Relaxed structures from a DFT study of Rh(C2H4)2 adsorbed on Al/Rh-terminated RhAl(110) precovered with 4.0 Al(CH3) per nm²

They can include metastable forms and reference structures, such as a clean host or a free molecule. Learned potentials proposed many of the starting structures, and made any amorphous part.

A slab (Al36C8H20Rh33), relaxed in rev-vdW-DF2 with the first 32 atoms held:
97
Lattice="10.3569 0 0 -3.4523 9.7646 0 0 0 25" pbc="T T F"
Rh 0.863 1.221 6
Al 3.452 1.221 6
Rh 6.042 1.221 6
Al 8.631 1.221 6
Al 0 3.662 6
Rh 2.589 3.662 6
Al 5.178 3.662 6
Rh 7.768 3.662 6
Rh -0.863 6.103 6
Al 1.726 6.103 6
Rh 4.315 6.103 6
Al 6.905 6.103 6
Al -1.726 8.544 6
Rh 0.863 8.544 6
Al 3.452 8.544 6
Rh 6.042 8.544 6
Al 0 0 8.114
Rh 2.589 0 8.114
Al 5.178 0 8.114
Rh 7.768 0 8.114
Rh -0.863 2.441 8.114
Al 1.726 2.441 8.114
Rh 4.315 2.441 8.114
Al 6.905 2.441 8.114
Al -1.726 4.882 8.114
Rh 0.863 4.882 8.114
Al 3.452 4.882 8.114
Rh 6.042 4.882 8.114
Rh -2.589 7.324 8.114
Al 0 7.324 8.114
Rh 2.589 7.324 8.114
Al 5.179 7.324 8.114
Rh 0.843 1.236 10.175
Al 3.433 1.212 10.218
Rh 6.059 1.21 10.212
Al 8.632 1.219 10.231
Rh 2.594 3.657 10.196
Al 5.173 3.664 10.243
Rh 7.766 3.679 10.223
Rh -0.875 6.112 10.202
Rh 4.323 6.091 10.213
Rh 0.882 8.525 10.2
Al 3.448 8.541 10.245
Al -1.71 8.55 10.237
Rh 6.019 8.554 10.208
Al 0.019 3.687 10.257
Al 1.703 6.083 10.264
Al 6.912 6.1 10.252
Rh 2.595 0.042 12.223
Al 6.916 2.432 12.331
Rh 9.494 2.368 12.293
Rh 4.308 2.478 12.293
Rh 0.86 4.874 12.301
Al 5.189 7.311 12.349
Rh 7.722 7.315 12.29
Rh 2.621 7.381 12.322
Al -3.374 9.714 12.338
Al 5.126 0.07 12.372
Al 3.381 4.932 12.413
Rh 6.017 4.862 12.429
Al 1.726 2.451 12.496
Al 8.655 4.795 12.473
Al 0.036 7.382 12.488
Rh 4.325 9.761 12.456
Al 8.871 1.228 14.317
Al 5.101 3.491 14.308
Al 3.322 8.487 14.343
Rh -0.938 6.181 14.406
Al 6.995 6.155 14.445
H 0.041 8.85 14.89
H 8.519 3.65 15.318
H 0.598 4.187 15.38
C -0.14 7.965 15.506
H -2.244 8.37 15.632
C -1.494 4.549 15.838
C -0.117 4.84 15.886
H 4.797 6.3 15.864
C -1.447 7.683 15.93
C 5.863 6.521 16.039
H 0.712 7.597 16.076
C 9.322 1.136 16.229
C 5.114 3.16 16.245
H 5.936 7.58 16.335
C 3.1 8.644 16.291
H -0.211 1.833 16.444
H 4.781 2.127 16.435
H 9.65 0.121 16.508
H 2.326 9.397 16.514
H 8.212 4.886 16.65
H 6.114 3.288 16.69
H 0.284 5.419 16.725
H 2.788 7.691 16.746
H 4.427 3.838 16.776
H 4.028 8.96 16.785
H 8.475 1.405 16.88
H 6.17 5.928 16.915
H -1.62 7.158 16.874

A slab (Al36C8H20Rh33), relaxed in rev-vdW-DF2 with the first 32 atoms held:
97
Lattice="10.3569 0 0 -3.4523 9.7646 0 0 0 25" pbc="T T F"
Rh 0.863 1.221 6
Al 3.452 1.221 6
Rh 6.042 1.221 6
Al 8.631 1.221 6
Al 0 3.662 6
Rh 2.589 3.662 6
Al 5.178 3.662 6
Rh 7.768 3.662 6
Rh -0.863 6.103 6
Al 1.726 6.103 6
Rh 4.315 6.103 6
Al 6.905 6.103 6
Al -1.726 8.544 6
Rh 0.863 8.544 6
Al 3.452 8.544 6
Rh 6.042 8.544 6
Al 0 0 8.114
Rh 2.589 0 8.114
Al 5.178 0 8.114
Rh 7.768 0 8.114
Rh -0.863 2.441 8.114
Al 1.726 2.441 8.114
Rh 4.315 2.441 8.114
Al 6.905 2.441 8.114
Al -1.726 4.882 8.114
Rh 0.863 4.882 8.114
Al 3.452 4.882 8.114
Rh 6.042 4.882 8.114
Rh -2.589 7.324 8.114
Al 0 7.324 8.114
Rh 2.589 7.324 8.114
Al 5.179 7.324 8.114
Rh 0.873 1.214 10.199
Al 3.47 1.224 10.239
Rh 6.039 1.216 10.189
Al 8.616 1.211 10.228
Al 5.175 3.644 10.227
Al 0.008 3.66 10.243
Rh 2.566 3.676 10.202
Rh 7.77 3.663 10.189
Rh -0.853 6.116 10.246
Rh 4.306 6.11 10.199
Al 6.901 6.109 10.242
Rh 0.859 8.538 10.199
Rh 6.064 8.526 10.203
Al 3.45 8.562 10.239
Al 1.726 6.107 10.259
Al -1.722 8.545 10.26
Rh 7.762 0.035 12.242
Rh 4.351 2.447 12.241
Rh -0.842 2.468 12.287
Al -1.725 4.879 12.32
Rh 6.061 4.909 12.285
Rh 2.589 7.293 12.301
Rh -0.891 9.752 12.302
Al 10.302 0.052 12.389
Al 1.795 2.388 12.393
Rh 0.899 4.84 12.443
Al 3.521 4.847 12.389
Rh 7.717 7.339 12.443
Al 5.107 7.368 12.396
Al 6.932 2.478 12.493
Al -0.04 7.265 12.481
Al 1.721 9.756 12.468
Al -0.08 3.518 14.308
Al 6.808 5.963 14.306
Al 1.987 6.209 14.438
Al -1.713 8.818 14.438
Rh 0.812 8.472 14.458
H 6.755 0.057 15.025
H 4.713 1.504 15.024
H 9.935 0.258 15.307
H 3.829 4.559 15.312
C 4.785 0.638 15.686
C 2.46 9.603 15.687
C 3.145 5.291 15.773
C -2.977 9.584 15.773
H 0.465 5.968 16.024
H -1.431 7.305 16.029
C 0.687 7.044 16.133
C -0.491 7.875 16.134
C -0.24 3.357 16.264
C 6.767 5.697 16.256
H 3.766 6.031 16.307
H 0.968 0.618 16.354
H 4.082 0.627 16.521
H 9.443 2.52 16.505
H 2.555 4.752 16.534
H 6.157 4.809 16.484
H 7.033 8.825 16.494
H 2.682 8.937 16.523
H 0.738 3.144 16.725
H -0.644 4.26 16.746
H 7.77 5.53 16.681
H 6.321 6.556 16.784
H 1.434 7.215 16.914
H -0.577 8.636 16.916

A slab (Al36C8H20Rh33), relaxed in rev-vdW-DF2 with the first 32 atoms held:
97
Lattice="10.3569 0 0 -3.4523 9.7646 0 0 0 25" pbc="T T F"
Rh 0.863 1.221 6
Al 3.452 1.221 6
Rh 6.042 1.221 6
Al 8.631 1.221 6
Al 0 3.662 6
Rh 2.589 3.662 6
Al 5.178 3.662 6
Rh 7.768 3.662 6
Rh -0.863 6.103 6
Al 1.726 6.103 6
Rh 4.315 6.103 6
Al 6.905 6.103 6
Al -1.726 8.544 6
Rh 0.863 8.544 6
Al 3.452 8.544 6
Rh 6.042 8.544 6
Al 0 0 8.114
Rh 2.589 0 8.114
Al 5.178 0 8.114
Rh 7.768 0 8.114
Rh -0.863 2.441 8.114
Al 1.726 2.441 8.114
Rh 4.315 2.441 8.114
Al 6.905 2.441 8.114
Al -1.726 4.882 8.114
Rh 0.863 4.882 8.114
Al 3.452 4.882 8.114
Rh 6.042 4.882 8.114
Rh -2.589 7.324 8.114
Al 0 7.324 8.114
Rh 2.589 7.324 8.114
Al 5.179 7.324 8.114
Rh 0.878 1.208 10.171
Al 3.449 1.222 10.223
Rh 6.02 1.24 10.215
Al 8.644 1.226 10.219
Rh 2.624 3.649 10.205
Al -0.006 3.669 10.239
Rh 7.734 3.689 10.214
Rh -0.873 6.11 10.199
Rh 4.327 6.086 10.218
Al -1.732 8.533 10.237
Rh 0.855 8.533 10.209
Rh 6.049 8.546 10.202
Al 5.177 3.667 10.262
Al 1.713 6.097 10.256
Al 6.916 6.11 10.261
Al 3.453 8.54 10.251
Rh 9.486 2.388 12.218
Al 5.159 0.016 12.321
Rh 2.582 0.06 12.278
Al 1.642 2.494 12.312
Rh 0.871 4.888 12.26
Rh 7.745 7.331 12.317
Rh 2.619 7.372 12.342
Rh 4.316 9.75 12.308
Al 6.955 2.384 12.385
Al 8.642 4.8 12.427
Al 3.385 4.942 12.429
Rh 6.016 4.863 12.434
Al 5.199 7.323 12.354
Rh 4.287 2.457 12.452
Al 0.026 7.392 12.534
Al 6.9 9.753 12.524
Al 3.161 1.194 14.307
Al 3.455 8.65 14.287
Al 5.242 3.62 14.375
Rh -0.822 5.992 14.398
Al 7.102 6.194 14.456
H 8.597 3.362 15.084
H 0.415 8.475 15.057
H 0.668 3.884 15.202
C 0.181 7.569 15.623
C -1.419 4.219 15.672
C -0.044 4.503 15.753
H -1.875 8.133 15.906
H 4.979 6.4 15.99
C 6.032 6.721 16.046
H 1.04 7.094 16.101
C -1.123 7.364 16.093
H 6.037 7.822 16.128
C 2.632 1.303 16.198
C 3.286 9 16.215
H 1.681 0.762 16.329
C 5.339 3.408 16.329
H 2.384 9.607 16.402
H 2.473 2.348 16.506
H 8.285 4.513 16.499
H 5.42 2.343 16.597
H 0.358 5.004 16.64
H 4.156 9.579 16.562
H 4.432 3.803 16.814
H 6.2 3.932 16.764
H 3.21 8.091 16.83
H 3.368 0.854 16.882
H 6.441 6.333 16.993
H -1.298 6.76 16.989

A slab (Al36C8H20Rh33), relaxed in rev-vdW-DF2 with the first 32 atoms held:
97
Lattice="10.3569 0 0 -3.4523 9.7646 0 0 0 25" pbc="T T F"
Rh 0.863 1.221 6
Al 3.452 1.221 6
Rh 6.042 1.221 6
Al 8.631 1.221 6
Al 0 3.662 6
Rh 2.589 3.662 6
Al 5.178 3.662 6
Rh 7.768 3.662 6
Rh -0.863 6.103 6
Al 1.726 6.103 6
Rh 4.315 6.103 6
Al 6.905 6.103 6
Al -1.726 8.544 6
Rh 0.863 8.544 6
Al 3.452 8.544 6
Rh 6.042 8.544 6
Al 0 0 8.114
Rh 2.589 0 8.114
Al 5.178 0 8.114
Rh 7.768 0 8.114
Rh -0.863 2.441 8.114
Al 1.726 2.441 8.114
Rh 4.315 2.441 8.114
Al 6.905 2.441 8.114
Al -1.726 4.882 8.114
Rh 0.863 4.882 8.114
Al 3.452 4.882 8.114
Rh 6.042 4.882 8.114
Rh -2.589 7.324 8.114
Al 0 7.324 8.114
Rh 2.589 7.324 8.114
Al 5.179 7.324 8.114
Rh 0.866 1.22 10.179
Al 3.449 1.227 10.222
Rh 6.039 1.221 10.234
Al 8.632 1.222 10.221
Rh 2.611 3.645 10.222
Al 0.001 3.69 10.25
Al 5.173 3.662 10.221
Rh 7.771 3.664 10.198
Rh -0.89 6.123 10.232
Al 1.699 6.091 10.248
Rh 4.317 6.1 10.176
Rh 0.86 8.542 10.198
Al 3.451 8.543 10.22
Rh 6.028 8.555 10.228
Al 6.93 6.116 10.27
Al -1.733 8.517 10.275
Al 5.182 0.01 12.328
Rh 2.627 0.068 12.278
Al 6.892 2.438 12.321
Rh 9.467 2.377 12.283
Rh 5.995 4.826 12.276
Rh 0.852 4.887 12.286
Al 5.219 7.26 12.318
Rh 2.639 7.367 12.279
Al -3.38 9.746 12.332
Al 1.643 2.473 12.373
Al 3.395 4.949 12.358
Rh 7.759 7.319 12.442
Rh 4.33 9.752 12.444
Rh 4.288 2.462 12.471
Al 8.57 4.768 12.535
Al 0.082 7.425 12.518
Al 3.319 1.116 14.316
Al 8.705 1.345 14.308
Al 5.208 3.844 14.314
Rh -0.878 6.154 14.296
Al 3.4 8.389 14.307
C 7.132 7.726 14.591
H 6.1 7.348 14.658
H 7.149 8.821 14.696
H 1.581 5.045 14.876
C 0.599 4.899 15.335
H 0.252 3.864 15.362
C -2.32 7.057 15.513
H 7.606 6.199 16.05
C 0.088 5.847 16.224
H -1.764 7.725 16.186
C 3.168 1.004 16.272
C 8.723 1.561 16.264
C 5.218 4.074 16.265
C 3.338 8.2 16.263
H 0.642 6.766 16.436
H 8.922 2.611 16.532
H 5.555 5.088 16.532
H 3.066 7.167 16.535
H 2.732 0.039 16.576
H 9.519 0.947 16.719
H 7.772 1.262 16.73
H 2.511 1.804 16.654
H 4.217 3.924 16.699
H 4.305 8.434 16.734
H 2.582 8.87 16.707
H 4.141 1.113 16.777
H 5.902 3.357 16.752
H -0.655 5.565 16.973
